- MgVO3 in Cmcm, As substituting for O (4-fold site), 1 in 18: r²SCAN net spin moment of the cell 5 μB, largest spin moment on one atom 0.789 μB
- SnAuSbTe3 in P21/m, No. 11, Br incorporated on the Te sublattice (Br_Te) (next to 3 Au, 1 Sb and 2 Sn), 1 in 12: SCAN+rVV10 calculated widest gap near the Fermi level 0.266 eV, calculated gap between filled and empty levels 0.000 eV
- Mo3V2Nb4 in P-3m1, No. 164: GGA-PBEsol elastic constant C33 295.1 GPa, elastic constant C44 72.59 GPa, Poisson's ratio (Hill average) 0.392, longitudinal speed of sound in a polycrystal 5.623 km/s, transverse speed of sound in a polycrystal 2.366 km/s, elastic Debye temperature 318.1 K
- TiCoNi2Al4 in P4/mmm, neutral H interstitial, 32-atom cell: HSEsol density of states within about 0.4 eV of the Fermi level 0.323 states/eV per atom
- corundum-type dititanium trioxide, Re incorporated on the Ti sublattice (Re_Ti), 1 in 16: r²SCAN substitution energy 5.28 eV
- RhIrTi4 in P4/mmm, No. 123, (101)-oriented surface, 11.6 Å film: MGGAC density of states within about 0.2 eV of the Fermi level 0.720 states/eV per atom
- La3Pt4Ge4 in Immm: GGA-PBEsol density of states within about 0.4 eV of the Fermi level 0.666 states/eV per atom
- La2Sc4Ge3O2 in I4/mmm, (101) surface, 4.2 Å film: r²SCAN+rVV10 work function 2.65 eV